DFT results

PBEsol predicts that InGaPSb (R3m) (-1.5% equibiaxial strain in (0001)) (remark: without LO-TO splitting) has an ω_max(Γ) of 340 cm⁻¹.